Simulation summary

## the aqueous cleavage of the Si-N bond of Si(NH2)3-N(SiH3)2 (a cluster model of silicon nitride) by H2SO4, 3 further explicit waters, etchant at 1 mol/L, its parts already together, associative path
ωB97M-V/C-PCM//B3LYP-D4 results
remark: this method missed its lab check
Gibbs energy of the fourth transition state relative to the separated reactants (Si-O forms, 25 °C): -50.8 kJ/mol
Gibbs energy of the fourth intermediate relative to the separated reactants (adduct, 25 °C): -133.5 kJ/mol
Gibbs energy of the fifth transition state relative to the separated reactants (2 H transfers, 25 °C): -46.4 kJ/mol
Gibbs energy of the fifth intermediate relative to the separated reactants (adduct, 25 °C): -58.6 kJ/mol
Gibbs energy of the sixth transition state relative to the separated reactants (Si-N breaks, 25 °C): -57.4 kJ/mol
Gibbs energy of the product complex relative to the separated reactants (25 °C): -121.5 kJ/mol

## wet-etch step in which HF in water breaks the Si-O bond of SiF3-OGe(OH)3 (cluster model of the oxide formed on SiGe), extra explicit waters: 3, etchant: 1 M, mechanism: associative
LC-ωPBE-D3(BJ)/SMD//B3LYP-D4 results
remark: this method missed its lab check; in ωB97M-V/SMD it lies below a neighboring minimum, so is no barrier from that side
Gibbs energy of the fourth transition state relative to the separated reactants (H transfer, 25 °C): 9.9 kJ/mol

## the aqueous cleavage of the Ge-Ge bond of GeH(OH)2-GeH3 (a cluster model of germanium) by F⁻, 3 further explicit waters, etchant at 1 mol/L, associative path
ωB97M-V/C-PCM//B3LYP-D4 results
remark: this method missed its lab check
Gibbs energy of the fourth transition state relative to the separated reactants (H transfer, 25 °C): 92.4 kJ/mol
Gibbs energy of the product complex relative to the separated reactants (25 °C): 10.3 kJ/mol

## the aqueous cleavage of the Si-N bond of Si(NH2)2(OH)-NHSiH3 (a cluster model of silicon nitride) by water (helped by H3PO4), 3 further explicit waters, etchant at 1 mol/L, associative path
ωB97M-V/C-PCM//B3LYP-D4 results
remark: this method missed its lab check
Gibbs energy of the fourth transition state relative to the separated reactants (H transfer, 25 °C): -25.5 kJ/mol
Gibbs energy of the fourth intermediate relative to the separated reactants (adduct, 25 °C): -42.2 kJ/mol
Gibbs energy of the fifth transition state relative to the separated reactants (Si-O breaks, 25 °C): -13.8 kJ/mol
Gibbs energy of the fifth intermediate relative to the separated reactants (adduct, 25 °C): -42.3 kJ/mol
Gibbs energy of the sixth intermediate relative to the separated reactants (adduct, 25 °C): 12.6 kJ/mol
Gibbs energy of the seventh intermediate relative to the separated reactants (adduct, 25 °C): -19.3 kJ/mol

## aqueous cleavage of the Sn-O bond of Sn(OH)3-OSn(OH)3 (a cluster model of SnO2) by oxalic acid, plus 3 explicit H2O, etchant conc. 1 M, route beginning with attachment of the incoming group to the metal
LC-ωPBE-D3(BJ)/SMD//B3LYP-D4 results
remark: this method missed its lab check; no saddle was found, so a constrained structure stands in for it; includes the metal's uptake of water; the metal may hold too few waters; forms with a further bridge, which can be much lower, were left out
Gibbs energy of the fourth transition state relative to the separated reactants (Sn-O breaks, 25 °C): -93.7 kJ/mol

## Si–N bond cleavage by F⁻ in the silicon nitride cluster model Si(OH)3-NH2 in aqueous solution, 1 further explicit water, etchant at 1 mol/L, associative path
ωB97M-V/SMD//B3LYP-D4 results
remark: this method missed its lab check; with so few waters the separated reactants lie too high, so the etchant seems too reactive
Gibbs energy of the fourth transition state relative to the separated reactants (Si-N breaks, 25 °C): -0.7 kJ/mol
Gibbs energy of the product complex relative to the separated reactants (25 °C): -42.5 kJ/mol

## H3PO4-facilitated splitting of the Si–N linkage of Si(NH2)3-NHSi(NH2)3 (a molecular model of silicon nitride) by water in aqueous media, extra explicit waters: 3, etchant: 1 M, mechanism: associative
ωB97M-V/C-PCM//B3LYP-D4 results
remark: this method missed its lab check
Gibbs energy of the fourth transition state relative to the separated reactants (Si-N breaks, 25 °C): -25.4 kJ/mol
Gibbs energy of the product complex relative to the separated reactants (25 °C): -88.1 kJ/mol

## oxidation of In(OH)2(H2O)-PH2 (cluster representation of InP) at its In–P bond by the aqueous H2O2/H3O⁺ system, 3 additional explicit water molecules, 1 M preassociated etchant, stepwise oxidation
LC-ωPBE-D3(BJ)/SMD//B3LYP-D4 results
remark: this method missed its lab check; includes the metal's uptake of water; the metal may hold too few waters
Gibbs energy of the fourth transition state relative to the separated reactants (In-P breaks, 25 °C): -339.0 kJ/mol
Gibbs energy of the product complex relative to the separated reactants (25 °C): -383.4 kJ/mol

## B–N bond cleavage in B(OH)2-NHSiH3 (a cluster model of SiBN) by F⁻ in aqueous solution, extra explicit waters: 3, etchant: 1 M, mechanism: associative
DLPNO-CCSD(T)/CBS//B3LYP-D4 plus ωB97M-V/SMD solvation results
remark: this method missed its lab check
Gibbs energy of the fourth transition state relative to the separated reactants (B-N breaks, 25 °C): 71.3 kJ/mol
Gibbs energy of the product complex relative to the separated reactants (25 °C): 14.0 kJ/mol

## the aqueous cleavage of the Si-O bond of SiF3-OSi(OH)3 (a cluster model of SiO2) by H2F3⁻, 3 further explicit waters, etchant at 1 mol/L, associative path
ωB97M-V/SMD//B3LYP-D4 results
remark: this method missed its lab check
Gibbs energy of the fourth transition state relative to the separated reactants (Si-O breaks and H transfer, 25 °C): -30.3 kJ/mol
Gibbs energy of the product complex relative to the separated reactants (25 °C): -67.0 kJ/mol

## HF-facilitated splitting of the Si–N linkage of SiF3-N(SiH3)2 (a molecular model of silicon nitride) by water in aqueous media, extra explicit waters: 3, etchant: 1 M, mechanism: associative
ωB97M-V/C-PCM//B3LYP-D4 results
remark: this method missed its lab check; in ωB97M-V/SMD it lies below a neighboring minimum, so is no barrier from that side
Gibbs energy of the fourth transition state relative to the separated reactants (H transfer, 25 °C): -11.7 kJ/mol

## the aqueous cleavage of the Si-O bond of SiF3-OSiH3 (a cluster model of SiO2) by F⁻, 3 further explicit waters, etchant at 1 mol/L, associative path
ωB97M-V/C-PCM//B3LYP-D4 results
remark: this method missed its lab check
Gibbs energy of the fourth transition state relative to the separated reactants (Si-O breaks, 25 °C): -10.5 kJ/mol
Gibbs energy of the product complex relative to the separated reactants (25 °C): -31.5 kJ/mol

## H2F3⁻ attack on a SiF3-OSiH3 cluster representing SiO2 with Si–O bond rupture in aqueous medium, extra explicit waters: 3, etchant: 1 M, mechanism: associative
r2SCAN-D4/SMD//B3LYP-D4 results
remark: this method missed its lab check
Gibbs energy of the fourth transition state relative to the separated reactants (Si-O breaks, 25 °C): -20.4 kJ/mol
Gibbs energy of the product complex relative to the separated reactants (25 °C): -44.8 kJ/mol

## H3PO4-promoted aqueous-phase hydrolysis of the Si-N linkage in the Si(NH2)3-NHSi(CH3)3 cluster representing SiCN, extra explicit waters: 3, etchant: 1 M, mechanism: associative
ωB97M-V/SMD//B3LYP-D4 results
remark: this method missed its lab check
Gibbs energy of the fourth transition state relative to the separated reactants (Si-O forms, 25 °C): -23.4 kJ/mol
Gibbs energy of the fourth intermediate relative to the separated reactants (adduct, 25 °C): -56.3 kJ/mol
Gibbs energy of the fifth intermediate relative to the separated reactants (adduct, 25 °C): -77.5 kJ/mol
Gibbs energy of the sixth transition state relative to the separated reactants (H transfer, 25 °C): -72.2 kJ/mol
Gibbs energy of the sixth intermediate relative to the separated reactants (adduct, 25 °C): -96.9 kJ/mol
Gibbs energy of the seventh transition state relative to the separated reactants (Si-N breaks, 25 °C): -44.9 kJ/mol

## Si–Ge bond cleavage in SiF3-GeH3 (a cluster model of SiGe) by F⁻ in aqueous solution, extra explicit waters: 3, etchant: 1 M, mechanism: associative
ωB97M-V/SMD//B3LYP-D4 results
remark: this method missed its lab check
Gibbs energy of the fourth transition state relative to the separated reactants (2 H transfers, 25 °C): 6.8 kJ/mol
Gibbs energy of the product complex relative to the separated reactants (25 °C): -119.2 kJ/mol

## Si–N bond cleavage in SiH2(NH2)-NHSiH3 (a cluster model of H-rich nitride or polysilazane) by HF2⁻ in aqueous solution, extra explicit waters: 3, etchant: 1 M, mechanism: associative
ωB97M-V/C-PCM//B3LYP-D4 results
remark: this method missed its lab check; no saddle was found, so a constrained structure stands in for it
Gibbs energy of the fourth transition state relative to the separated reactants (Si-N breaks, 25 °C): 6.1 kJ/mol